Simulation summary

Calculations on ordered Ba<sub>0.5</sub>Sr<sub>0.5</sub>Cu<sub>5</sub> [Pmmm, orthorhombic] with r²SCAN yield a real part of the dielectric function at 633 nm of -7.3 and an imaginary permittivity ε″ at 633 nm of 9.7. Calculations on SnIn<sub>3</sub>Rh<sub>2</sub>Ca<sub>2</sub> [Cm, monoclinic] with r²SCAN yield a real part of the dielectric function at 633 nm of -1.4 and an imaginary permittivity ε″ at 633 nm of 11. Calculations on Ca6Ni2Sn [Immm] with r²SCAN yield a real part of the dielectric function at 633 nm of -1.1 and an imaginary permittivity ε″ at 633 nm of 14. Calculations on MgPtGe [F-43m] with r²SCAN yield a real part of the dielectric function at 633 nm of -13 and an imaginary permittivity ε″ at 633 nm of 5.2. With r²SCAN, we obtain for PdTe [R3m, rhombohedral] a real part of the dielectric function at 633 nm of -4.8 and an imaginary permittivity ε″ at 633 nm of 20. With r²SCAN, we obtain for In<sub>4</sub>Pd<sub>2</sub>IrBa [R-3m, rhombohedral] a real part of the dielectric function at 633 nm of -4.7 and an imaginary permittivity ε″ at 633 nm of 13. With r²SCAN, we obtain for Sn<sub>2</sub>Mn<sub>3</sub>Ge [P6/mmm, hexagonal] a real part of the dielectric function at 633 nm of -0.07 and an imaginary permittivity ε″ at 633 nm of 22. With r²SCAN, we obtain for AuNi<sub>2</sub>Si<sub>4</sub> [R-3m, rhombohedral] a real part of the dielectric function at 633 nm of 8.3 and an imaginary permittivity ε″ at 633 nm of 17. Calculations on In<sub>2</sub>Pd<sub>4</sub>Zr<sub>3</sub> [P-3m1, trigonal] with r²SCAN yield a real part of the dielectric function at 633 nm of 0.45 and an imaginary permittivity ε″ at 633 nm of 16. With r²SCAN, we obtain for Rh<sub>2</sub>ZrY [P4/mmm, tetragonal] a real part of the dielectric function at 633 nm of -1.4 and an imaginary permittivity ε″ at 633 nm of 13. With r²SCAN, we obtain for VNb<sub>5</sub>Sb<sub>2</sub> [P-4m2, tetragonal] a real part of the dielectric function at 633 nm of 4.1 and an imaginary permittivity ε″ at 633 nm of 31. With r²SCAN, we obtain for Zn<sub>3</sub>PdLa<sub>2</sub> [Fmmm, orthorhombic] a real part of the dielectric function at 633 nm of -10 and an imaginary permittivity ε″ at 633 nm of 10.